Simulation summary

β-silicon nitride, P–P complex (P(Si)–P(Si)), charge 0, Cs symmetry, atom: the defect's P, with 4 N as neighbours
functional: r²SCAN
on-site IFC along the stiffest principal axis (rest of the lattice fixed): 63.8 eV/Å²
self-force constant along the middle principal axis with the rest of the lattice frozen: 39.8 eV/Å²
self-force constant along the softest principal axis with the rest of the lattice frozen: 36.1 eV/Å²

an isolated pair of neutral Ar and V atoms, lowest electronic state found, relative to the separate atoms
functional: scalar-relativistic CCSD(T)
remark: not checked against measurements
E_int at R = 1.1 Å: 54.52 eV
E_int at R = 1.2 Å: 37.33 eV
E_int at R = 1.3 Å: 25.80 eV
E_int at R = 1.4 Å: 17.79 eV
E_int at R = 1.5 Å: 12.20 eV
E_int at R = 1.6 Å: 8.281 eV

fluorinated bixbyite In2O3(111), F areal density 3.4 × 10¹⁴ cm⁻², reaction In* + 3 F* + HNMe2(g) → In vacancy + InF2(NMe2)(g) + HF(g) at a top In atom (originally bonded to 3 O and 3 F), cell area 1.78 nm²
functional: r2SCAN+rVV10
remark: this method missed its lab check on which materials etch
net reaction energy per atom removed: 7.03 eV

Mo(110)-(2×1) with 0.5 ML of O in threefold hollow sites, surface Mo atom (bonded to H, O and 10 Mo, and to C of the adsorbate; 1.1 Å below the adsorbate-free surface's top heavy atom) beside reacted imidazole (split into C3H3N2 (on Mo) and H (on Mo)), 0.89 nm⁻² coverage
functional: r2SCAN ΔSCF on r2SCAN+rVV10 geometries
remark: its lab check passed, but had no case like this; other products may be lower
Mo 3d5/2 binding energy (referenced to the Fermi level, calibrated to one measured line): 228.04 eV
ΔEB(Mo 3d5/2) relative to the substrate line: 0.15 eV
initial-state contribution to the substrate-referenced molybdenum 3d5/2 binding-energy shift: 0.19 eV
final-state term of ΔEB(Mo 3d5/2) relative to the substrate peak: -0.04 eV

Si(110) surface with all other sites capped by H, band of the Si-P stretch of PH2 bonded to Si (mixed with the motion of the slab's own bonds; one mode per cell) at the reacting site after the step PH3(g) → PH2* + H* (at two bonded surface atoms (bare Si and bare Si)), simulation cell of 1.3 nm²
functional: rev-vdW-DF2
remark: the product may have lower forms
band position (harmonic approximation): 437 cm-1

HfO2/SiO2/(001) Si heterostructure, Si atom (bonded to 4 O at 1.62 to 1.64 Å; 2.4 Å into the amorphous SiO2 from the Si/SiO2 interface at the channel's lower face) in a stack
functional: HSE06 ΔSCF
remark: atoms' shifts narrowly missed their lab check; one small model of the interface; the frozen core made Si's shifts 12% too large in test molecules; includes this model's interface dipole
ΔEB(Si 2p) referenced to the average line position inside the silicon: 3.88 eV

AlN (wurtzite), Ga content 16.7% and Gd content 16.7% of cation sites, zero stress, single Al32Ga8Gd8N48 SQS, monodomain state
functional: GGA-PBEsol
remark: the same calculation in r2SCAN+rVV10 missed its lab check
piezoelectric coefficient d33: 8.7 pm/V
piezoelectric coefficient d31: -3.8 pm/V
piezoelectric coefficient d15: -5.0 pm/V
effective d33,f of a film clamped by its substrate, along c: 5.66 pm/V

amorphous indium gallium zinc oxide with an atomic ratio of In:Ga:Zn = 5:1:6, O atom (bonded to 3 In and 1 Zn at 2.06 to 2.20 Å), non-defective cell, melt-quench realization 2
functional: r2SCAN with semicore states
remark: such values missed their lab check; a learned potential made the glass
nuclear quadrupole coupling constant C_Q of ¹⁷O: -1.94 MHz

InGaZnO4 (R3m) doped with tin to 7.7×10²⁰ atoms/cm³ (6.25% of the indium sites), crystal with separate Ga and Zn layers, neutral dopants in a periodic supercell, undoped r2SCAN lattice parameters, without SOC
functional: TASK on r2SCAN geometries
remark: not checked against measurements
EF − EC (rigid-band approximation, undoped host at the same electron concentration): 0.918 eV
rigid-band density of states at the Fermi level of the undoped host at the same electron concentration: 1.5e+21 per eV per cm³

Σ99(771)[1-10] symmetric tilt CSL boundary in face-centred cubic Al
functional: r²SCAN
remark: this method missed its lab check
GBE (grain boundary energy): 0.450 J/m^2
grain boundary expansion (excess volume per unit area): 0.27 angstrom

gaseous IrI3
functional: PBE0-D3(BJ)
remark: a ground state's spin is unsure
molecular dipole moment: 0.39 D
HOMO energy level: -6.78 eV
computed HOMO–LUMO separation: 2.33 eV
zero-point energy, E_ZPE: 4.8 kJ mol⁻¹
standard molar entropy at 298 K: 401 J/(mol K)

product complex (PC) for the ligand exchange MoOCl3(g) + AlH3(g) → MoH(O)Cl2(g) + AlH2Cl(g), total electron spin 1/2
functional: PBE0-D3(BJ)//ωB97X-D3(BJ)
remark: not checked against measurements
enthalpy relative to the separated reactants at 298 K: -208.2 kJ mol⁻¹

surface decomposition of SiClF2* to SiF2* + Cl* on the Si termination of Mo5Si3(110)
functional: optB88-vdW//rev-vdW-DF2
remark: the same calculation in rev-vdW-DF2 missed its lab check
energy barrier for the surface reaction from the adsorbed initial state: 0.34 eV

wurtzite Al0.67Sc0.33N alloyed with Y at 16.7% of the cation sites, (0001) film, +2% biaxial strain, one Al24Sc16Y8N48 SQS
functional: r2SCAN+rVV10
remark: this method missed its lab check
εxx^∞ (x ⊥ c): 5.46
ion-clamped dielectric constant parallel to c: 5.73

SiI4 adsorbed on bare Ru(0001), coverage 0.99 per nm², reacted: split into Si (on Ru) and 4 × I (on Ru), 4 I-Si bonds opened
functional: rev-vdW-DF2
remark: the same calculation in r2SCAN+rVV10 missed its lab check
reactive chemisorption energy, gas-phase reference (negative = exothermic): -8.15 eV

alpha-tungsten, W diffusion via vacancies, path: a nearest-neighbour hop
functional: RPBE
remark: the same calculation in PBEsol missed its lab check
migration volume ΔVm = ∂Em/∂P: 0.8 Å^3
biaxial strain sensitivity of the activation energy for migration, (110) plane, tension positive, signed minimum over orientations: -70 meV/%
strain derivative of the migration barrier for biaxial strain in the (110) plane (tensile positive), maximum over orientations: 36 meV/%
strain sensitivity of the diffusion (migration) barrier, ∂Em/∂ε, uniaxial stress along [100], tension positive: -7 meV/%

amorphous SiO2 with 4.1 Si-CH3 per nm², reaction MoOCl4 → MoOCl3* + Cl* (opening one of the surface's Si-O bonds), 1.45 nm² cell
functional: ωB97M-V//r2SCAN+rVV10
remark: r2SCAN+rVV10 missed its lab check on barriers; a higher saddle may lie on the way; may include the release of crowding strain; one patch of a glass that a learned potential made; the slab may have a lower form
surface reaction barrier starting from the adsorbed state: 1.31 eV
ΔETS (vs. separated reactants): 0.64 eV

single B-for-Ni substitution 4.0 Å under the mixed Ni–Si termination of NiSi(111), cell edges b₀ < a₀ < c₀
functional: rev-vdW-DF2
remark: this method missed its lab check on pure metals
energy to replace one nickel atom with boron, referred to gaseous BH3 less 3/2 H2 and to ferromagnetic solid nickel: 1.45 eV

H2* on Si-terminated HfSi(210) (cell axes b < c < a)
functional: rev-vdW-DF2
remark: this method missed its lab check
adsorption energy, with more negative values meaning stronger binding: -0.38 eV

fluorine-doped silicate glass (SiOF) with 7 at% F (Si36F8O68 supercell), one triplet O2 molecule, min.-energy site, 1 cell, d(center–nearest atom) = 3 Å in pristine glass, min. contact d(O···O) = 3.08 Å
functional: rev-vdW-DF2 on r2SCAN+rVV10 geometries
remark: not checked against measurements; the glass is a bond-switching model; the search can miss sites where the gas takes an electron or reacts
incorporation energy relative to the isolated gas species (negative if bound): -0.22 eV

polar orthorhombic HfO2 (space group 29) with a cation-site Si fraction of 3.12%, cell relaxed to zero stress, single Hf31SiO64 SQS, lowest-energy polarization inversion path found with no imposed uniformity, 32 f.u.
functional: r²SCAN
remark: not checked against measurements
ferroelectric switching barrier: 28.8 meV per formula unit

Ge(SiH3)2F-SiH3(aq), starting species, no attack yet on the dash-marked bond
functional: ωB97M-V/SMD//B3LYP-D4
Ge-Si WBO (bond to leaving group): 0.96
partial charge on the central Ge from IAO population analysis: 0.37 e
IAO partial charge of the leaving silicon atom: 0.45 e
highest occupied molecular orbital (HOMO) energy: -9.621 eV
LUMO energy level (E_LUMO, potentially a diffuse state): 0.574 eV

non-crystalline Ga2O3, no defects introduced
functional: HSE06 on r2SCAN geometries
remark: such values missed their lab check; a learned potential made the glass
site-averaged absolute NQCC (C_Q) of O-17, mean across 4 quenched structures: 5.23 MHz
smallest site-averaged ¹⁷O C_Q magnitude among 4 quenched models: 5.14 MHz
average absolute oxygen-17 quadrupole coupling constant C_Q (largest of 4 quenched samples): 5.33 MHz
scatter (1σ) of the mean size of the quadrupole coupling C_Q of ¹⁷O (over 4 quenched samples): 0.08 MHz
mean size of the quadrupole coupling C_Q of ⁷¹Ga (mean over 4 quenched samples): 16.9 MHz
mean size of the quadrupole coupling C_Q of ⁷¹Ga (lowest of 4 quenched samples): 16.6 MHz

amorphous indium gallium zinc oxide with an atomic ratio of In:Ga:Zn = 2:1:2, O atom (bonded to 2 In and 1 Zn; 3.39 Å from the defect) at an O vacancy (charge +2; the missing O was bonded to 3 In; nearest metals In at 2.5 Å, In at 2.5 Å, In at 2.5 Å, In at 3.3 Å and Zn at 3.4 Å)
functional: HSE06 on r2SCAN geometries
remark: such values missed their lab check; a learned potential made the glass; includes a lasting rearrangement of the glass
nuclear quadrupole coupling constant C_Q of ¹⁷O: -3.40 MHz